{"formula": "orthorhombic magnesium vanadium oxide MgV₂O₄", "sg": "Imma, #74", "case": "Se_O center (next to 2 Mg and 2 V), sublattice concentration 1/16", "xc": "MS-PBEl", "electronic DOS in a window of about ±0.4 eV centered on the Fermi energy [states/eV per atom]": 0.145, "spin polarization ratio near the Fermi energy [%]": 99.99, "total magnetic moment per cell [Bohr magnetons]": 16, "maximum atom-resolved spin moment [Bohr magnetons]": 1.980}